Computed values

According to HSE06-D3(BJ)//r2SCAN+rVV10, the reaction Mo(CO)6 → Mo(CO)5* + CO on amorphous SiO2 with 4.1 OH per nm² (1.45 nm² cell) (remark: not checked against measurements; one patch of a glass that a learned potential made; the slab has a lower form) has a reaction energy with the products still adsorbed, referenced to the separated reactants of 0.03 eV, a net reaction energy with reactants and products at infinite separation of 0.16 eV and an E$_{des}$ of the gaseous product of 0.12 eV.

According to PBE0-D3(BJ), the gas-phase reaction Zn(acac)2(SMe2) → Zn(acac)2 + Me2S (acac: acetylacetonato) has an initial-state Zn-S bond length for the ligand that is lost of 2.531 angstrom, a total Wiberg-Mayer bond index to the leaving ligand of 0.17, a relaxed force constant (1/compliance constant) of the scissile bond of 30 N/m, a total Bader charge of the departing ligand in the reactant complex of 0.12 e and an electronic dissociation energy to unrelaxed fragments of 82 kJ mol⁻¹.